DFT results

We ran optB88-vdW//rev-vdW-DF2 on H2O adsorbed on the (211) face of iridium already covered with 1.6 cyclopentadienyl ligands per square nanometer (simulation cell of 1.82 nm² in the surface plane) (remark: the same calculation in rev-vdW-DF2 missed its lab check on clean surfaces; the clean surface's cell may differ in width) and found that its adsorption energy penalty vs. the clean surface (positive = weaker binding) is 0.08 eV.
We ran r²SCAN+rVV10//rev-vdW-DF2 on CH3OH adsorbed on the (321) face of molybdenum already covered with 2.4 cyclopentadienyl ligands per square nanometer (simulation cell of 1.67 nm² in the surface plane) (remark: the same calculation in rev-vdW-DF2 missed its lab check on clean surfaces; the layer has a lower arrangement that the search missed; the clean surface's cell may differ in width) and found that its adsorption energy penalty vs. the clean surface (positive = weaker binding) is 0.45 eV.
We ran r²SCAN+rVV10//rev-vdW-DF2 on C2H5/Ru(0001) precovered with p-cymene at a density of 0.6 nm⁻² (1.59 nm² cell, cymene: p-cymene) (remark: the same calculation in rev-vdW-DF2 missed its lab check on clean surfaces; the clean surface's cell may differ in width) and found that its adsorption energy penalty vs. the clean surface (positive = weaker binding) is 0.10 eV.